Computed values

crystal  symmetry  system  functional  remark  ²⁹Si isotropic hf coupling (Axx + Ayy + Azz)/3 [MHz]  ²⁹Si anisotropic HFCC A_aniso (A∥ = A_iso + 2A_aniso) [MHz]
diamond cubic Si  Fd-3m, no. 227  germanium on a lattice site next to nitrogen on a lattice site (Ge_Si–N_Si), charge 0, spin 1/2, about C3v symmetry, nucleus: Si with 3 Si at 2.34 to 2.35 Å and 1 Ge at 2.37 Å, 2.37 Å from the atom with the most spin, mean of 3 alike  PBEsol on HSE06 geometries  sensitive to the k-mesh; the isotropic part lacks core polarization  4.17  -2.37
4H-SiC  P63mc  Mn on Si's site, 4H polytype, charge 0, spin 3/2, on the hexagonal site of Si, about C3v symmetry, nucleus: Si with 4 C at 1.85 to 1.89 Å, 3.09 Å from the atom with the most spin, mean of 3 alike  r²SCAN on HSE06 geometries  may be spin-contaminated; the isotropic part lacks core polarization  -2.65  -0.49